Calculated properties

Compound  Space group  Case  Functional  Remark  Result
PdSi  Pnma  C substituting for Si in an off-center position  DFT-r2SCAN  not checked against measurements  ΔEf relative to the most stable C site (Pd-rich limit set by E_f = 0 for a native defect) 0.24 eV; ΔEf relative to the most stable C site (Si-rich limit set by E_f = 0 for a native defect) 3.26 eV; ΔEf relative to the most stable C site (midpoint chemical potentials) 1.75 eV
CaAg2  Imma  relaxed using the r2SCAN functional, a the shortest axis and c the longest  LAK + Boltzmann transport with a constant mean free path  the same calculation in r2SCAN missed its lab check  apparent carrier conc. n_Hall at 295 K (from magnitude of avg. RH) 1.50 ×10²² cm⁻³; carrier Hall mobility normalised to a mean free path of 1 nm at 295 K 2.75 cm²/Vs
CF4 on an unsupported h-BN monolayer  -  intact molecule, surface coverage 0.74 nm^-2  r2SCAN+rVV10  -  total Bader charge summed over the adsorbate atoms, net of nuclear charge -0.02 e; shift in the local vacuum level above the surface upon adsorption -0.02 eV
corundum-type Ga2O3  -  substitutional Fe impurity at the Ga site (Fe_Ga), chemical potentials referenced to the elemental phases  r2SCAN with HSE06 band edges  not checked against measurements  defect formation energy E^f for a mid-gap Fermi level 1.27 eV; favored charge state for the Fermi level at the gap center 0.00 e
amorphous 10:1:1 indium-gallium-zinc oxide  -  O atom (bonded to 3 In and 1 Zn; 3.79 Å from the defect) at an O vacancy holding two H (charge +2; as one H on metal and a hydroxyl; the missing O was bonded to 4 In; nearest metals In at 2.1 Å, In at 2.2 Å, In at 2.3 Å, In at 2.3 Å and In at 3.4 Å)  DFT-r2SCAN  not checked against measurements; a learned potential made the glass; without the cell's charged background, about 0.2 eV higher per unit of positive charge; with the core hole its sign may differ  initial-state O 1s binding energy relative to the average for oxygen in the defect-free film -0.24 eV; initial-state chemical shift of the O 1s XPS binding energy from the same atom's defect-free value -0.02 eV
the gas-phase dissociation NiOCl → NiO + Cl  -  -  B2GP-PLYP-D3(BJ)//ωB97X-D3(BJ)  not checked against measurements; spin-contaminated  bond dissociation energy (BDE) at 0 K 3.77 eV
Y2ReC2  Pnma  geometry optimized at the r²SCAN level, axis convention b < a < c  DFT-HSE06  -  average Fermi velocity 4.63 ×10⁵ m/s
fluorinated (111)-oriented slab of bixbyite In2O3 with 3.4 × 10¹⁴ fluorine atoms per cm²  -  reaction In* + 3 F* + SiCl4(g) → In vacancy + InF2Cl(g) + SiFCl3(g) at a top In atom (originally bonded to 3 O and 3 F), surface area of 1.78 nm² per cell  ωB97M-V//r2SCAN+rVV10  r2SCAN+rVV10 missed its lab check on which materials etch  net reaction energy per atom removed 5.48 eV
5-atom Ag cluster on the bare, p(2×2)-reconstructed Ge(100) surface with buckled dimers  -  most stable structure located, not reacted with the substrate  rev-vdW-DF2  the same calculation in r2SCAN+rVV10 missed its lab check; may include a change of the surface itself  energy gain per atom on clustering of isolated adatoms (positive if clustering is favourable) 0.44 eV
a Si dangling bond (backed by one Ge, one O and one Si) with added F near the interface of HfO2/SiO2 on Si0.75Ge0.25(001) strained to Si  -  0.6 Å into the Si0.75Ge0.25 from interface 1, the upper (001) face of Si0.75Ge0.25 against SiO2  DFT-HSE06  one site in one model; shallow levels aren't counted; a lower structure may be missing  sole stable charge state within the Si0.75Ge0.25 band gap 0.00 e
Si  -  N at a substitutional site adjacent to a F interstitial (N_Si–F_i), net charge 0, C1 with pseudo-Cs symmetry  HSE06 at r2SCAN's lattice  -  defect bond length d_F-Si from a single-k-point calculation in the 64-site supercell 1.616 angstrom; ⟨d(N–Si)⟩ (defect N, 3 neighbors, 64-site cell, 1 k-point) 1.828 angstrom
the gas-phase abstraction Ir(EtCp)(cod) + H → Ir(cyclo[CH2CH2CHCHCH2CHCHCH])(EtCp) + H2  -  cod: 1,5-cyclooctadiene  PBE0-D3(BJ)//ωB97X-D3(BJ)  the same calculation in ωB97M-V missed its lab check on transition metals' reaction enthalpies  enthalpy change of the reaction at 298 K -47.5 kJ/mol